Computed values

When a perovskite cell of 8 CaTiO₃ units with 1 of its titanium atoms replaced by cerium (relaxed to zero stress, space group P1, pseudocubic a ≤ b ≤ c, monodomain at 0 K, strain clamped) is calculated with PBEsol (remark: the same calculation in r2SCAN+rVV10 missed its lab check; the cell is polar, so this may be a frozen ferroelectric's response; r2SCAN+rVV10 overestimates undoped CaTiO3's permittivity), the smallest principal component of the static permittivity tensor is 57.5, the intermediate principal static relative permittivity is 66.1 and the largest eigenvalue of the static dielectric tensor is 71.7.
We ran r²SCAN+rVV10 with PBEsol's Born charges and ε∞ on anatase TiO2 with 4 P for Ti and 1 Ti vacancy in 16 formula units (lowest arrangement found, stress-free, space group P1, the ideal anatase cell's axes a ≤ b, single domain at 0 K and fixed strain) (remark: this method missed its lab check) and found that its smallest principal component of the static permittivity tensor is 14.8, its intermediate principal static relative permittivity is 24.6 and its largest eigenvalue of the static dielectric tensor is 30.9.
We ran LDA on perovskite CaTiO₃ with 1 La_Ca and 1 Na_Ca substitutions in 8 formula units (lowest-energy configuration found, zero stress, space group Pm, pseudocubic axes a ≤ b ≤ c, single-domain response at 0 K and constant strain) (remark: the same calculation in r2SCAN+rVV10 missed its lab check; the perovskite cell's tilts and polarity may come from its cation order; the cell is polar, so this may be a frozen ferroelectric's response; r2SCAN+rVV10 overestimates undoped CaTiO3's permittivity) and found that its smallest principal component of the static permittivity tensor is 115, its intermediate principal static relative permittivity is 133 and its largest eigenvalue of the static dielectric tensor is 174.
When a perovskite SrTiO₃/SrZrO₃ (110) superlattice (3/1 stacking of cation planes, stress-free, space group P21, pseudocubic axes a ≤ b, single domain, 0 K, fixed strain) is calculated with r²SCAN+rVV10 with PBEsol's Born charges and ε∞ (remark: this method missed its lab check; the cell is polar, so this may be a frozen ferroelectric's response; omits the quantum motion that keeps real SrTiO3 non-polar), the smallest principal component of the static permittivity tensor is 38.3, the intermediate principal static relative permittivity is 85.4 and the largest eigenvalue of the static dielectric tensor is 131.